Crystal  Space group  System  Functional  Remark  Result
Ge4Se3S  P-1  interstitial Si, an ordered alloy, with the pure elements as reservoirs  r2SCAN+rVV10 with HSE06 band edges  a lower state may be missing; not checked against measurements  defect formation energy at mid-gap 1.86 eV; defect charge state q (EF at midgap) -2 e
cubic zinc telluride  -  Ar_i, with the pure elements as reservoirs  rev-vdW-DF2 with HSE06 band edges  a lower state may be missing; not checked against measurements  defect formation energy at mid-gap 2.82 eV; defect charge state q (EF at midgap) 0.00 e
wurtzite beryllium monoxide  -  Se_O, with the pure elements as reservoirs  rev-vdW-DF2 with HSE06 band edges  not converged with the cell's size; not checked against measurements  defect formation energy at mid-gap 8.96 eV; defect charge state q (EF at midgap) 0.00 e
CdMg3Te4  P-43m  Sb_Te, an ordered alloy, with the pure elements as reservoirs  HSE06  not checked against measurements  defect formation energy at mid-gap 2.02 eV; defect charge state q (EF at midgap) -1 e; formation energy E_f of the defect with charge +3 for a Fermi level at the top of the valence band 1.61 eV; formation energy E_f of the defect with charge +2 for a Fermi level at the top of the valence band 1.74 eV; formation energy E_f of the defect with charge +1 for a Fermi level at the top of the valence band 1.92 eV; formation energy E_f of the defect with charge 0 for a Fermi level at the top of the valence band 2.48 eV
AlGa7As8  F-43m  Zn_i, an ordered alloy, with the pure elements as reservoirs  r2SCAN with HSE06 band edges  a lower state may be missing; not checked against measurements  defect formation energy at mid-gap 2.35 eV; defect charge state q (EF at midgap) 2 e
MgAl2O4 spinel  Fd-3m  interstitial Au, with the pure elements as reservoirs  rev-vdW-DF2 with HSE06 band edges  a lower state may be missing; not checked against measurements  defect formation energy at mid-gap 7.64 eV; defect charge state q (EF at midgap) 1 e
dizinc stannate (Zn2SnO4)  P4122  C_i, with the pure elements as reservoirs  HSE06  a lower state may be missing; not checked against measurements  defect formation energy at mid-gap 1.34 eV; defect charge state q (EF at midgap) 4 e; formation energy E_f of the defect with charge +4 for a Fermi level at the top of the valence band -5.28 eV; formation energy E_f of the defect with charge +2 for a Fermi level at the top of the valence band -0.93 eV; formation energy E_f of the defect with charge 0 for a Fermi level at the top of the valence band 5.17 eV
cubic strontium titanium trioxide  -  Ba_Ti, with the pure elements as reservoirs  HSE06  a hybrid suits this metal reservoir poorly; not checked against measurements  defect formation energy at mid-gap 9.07 eV; defect charge state q (EF at midgap) -2 e; formation energy E_f of the defect with charge 0 for a Fermi level at the top of the valence band 9.42 eV; formation energy E_f of the defect with charge -2 for a Fermi level at the top of the valence band 12.40 eV